Experimentally, GeO2 (amorphous) has an optical gap of 5.63 eV.
Task: estimate the r2SCAN0 result for cristobalite-type GeO$_{2}$ in No. 92.
Answer: calculated band gap 6.3 eV

Task: estimate the vdW-DF-cx result for Zn$_{5}$MgO$_{6}$ in No. 8 ((001) biaxial strain, ε = +2.4%).
Answer: cell volume per atom 12 Å3/atom

Q: What does PBEsol give for Cd2SnGeO6 in R3?
A: The effective mass of electrons is 0.14 m_e.

Task: estimate the r2SCAN result for Sr3ZrHfTiO9 in Amm2 (at 12 GPa).
Answer: cell volume per atom 13 Å3/atom